* Sc2RuGaC (P4/mmm): r²SCAN CIELAB lightness L* 75, a* 6, CIELAB yellow-blue coordinate b* -1, chroma C* 7
* Ca2ZnP (Amm2): r²SCAN CIELAB lightness L* 70, a* -8, CIELAB yellow-blue coordinate b* 3, chroma C* 8
* Sr5Mg4Ga (P4/mmm): r²SCAN CIELAB lightness L* 82, a* -6, CIELAB yellow-blue coordinate b* 3, chroma C* 7
* HfZrPtCu (Amm2): r²SCAN CIELAB lightness L* 78, a* 0.00, CIELAB yellow-blue coordinate b* 10, chroma C* 10
* Y4Ge3 (I-43d): r²SCAN CIELAB lightness L* 73, a* -1, CIELAB yellow-blue coordinate b* 8, chroma C* 8
* Hf4Bi2SbAs (P-3m1): r²SCAN CIELAB lightness L* 73, a* 4, CIELAB yellow-blue coordinate b* -4, chroma C* 5
* Ba4Cu3Ga (Pmm2): r²SCAN CIELAB lightness L* 79, a* -1, CIELAB yellow-blue coordinate b* 14, chroma C* 14
* RhPt2Zn4 (I4/mmm): r²SCAN CIELAB lightness L* 81, a* 1, CIELAB yellow-blue coordinate b* 2, chroma C* 2
* CaLa3Sb4 (Pm-3m): r2SCAN+rVV10 CIELAB lightness L* 61, a* 2, CIELAB yellow-blue coordinate b* -5, chroma C* 6
* MgIn12Bi3 (P4/mmm): r²SCAN CIELAB lightness L* 92, a* 0.00, CIELAB yellow-blue coordinate b* 0.00, chroma C* 0.00
* Y2Pd5Ga4 (Fmmm): r²SCAN CIELAB lightness L* 76, a* 3, CIELAB yellow-blue coordinate b* 13, chroma C* 13
* Ir3Ga2Al (P4/mmm): r²SCAN CIELAB lightness L* 73, a* 2, CIELAB yellow-blue coordinate b* 3, chroma C* 4
* YTaIr2Al (I-4m2): r²SCAN CIELAB lightness L* 73, a* -1, CIELAB yellow-blue coordinate b* 1, chroma C* 1
* Ca5Pd4 (C2/m): r²SCAN CIELAB lightness L* 76, a* 2, CIELAB yellow-blue coordinate b* 8, chroma C* 9
* BaZnGe (P-6m2): r²SCAN CIELAB lightness L* 66, a* 13, CIELAB yellow-blue coordinate b* -4, chroma C* 13
* Mg3AuN (Pm-3m): r²SCAN CIELAB lightness L* 85, a* -6, CIELAB yellow-blue coordinate b* 39, chroma C* 40
* MnPdCuGa (F-43m): r²SCAN CIELAB lightness L* 77, a* 8, CIELAB yellow-blue coordinate b* 22, chroma C* 24
* La2PdCu3As4 (P-4m2): r²SCAN CIELAB lightness L* 77, a* 0.00, CIELAB yellow-blue coordinate b* 0.00, chroma C* 1
* La2PSe (Pmmn): r2SCAN+rVV10 CIELAB lightness L* 54, a* -8, CIELAB yellow-blue coordinate b* -9, chroma C* 12
* Ba2Au3Ga4Sb (P-4m2): r²SCAN CIELAB lightness L* 79, a* 0.00, CIELAB yellow-blue coordinate b* 2, chroma C* 2
* Sr2IrPdAl4 (Amm2): r²SCAN CIELAB lightness L* 76, a* 5, CIELAB yellow-blue coordinate b* 15, chroma C* 16
* cubic Laves phase GdNi2: r²SCAN CIELAB lightness L* 81, a* 2, CIELAB yellow-blue coordinate b* 2, chroma C* 3
* CaY5Bi6 (C2/m): r2SCAN+rVV10 CIELAB lightness L* 65, a* 1, CIELAB yellow-blue coordinate b* -3, chroma C* 3
* Sc2Pt3Cu2 (C2/m): r²SCAN CIELAB lightness L* 78, a* 3, CIELAB yellow-blue coordinate b* 9, chroma C* 10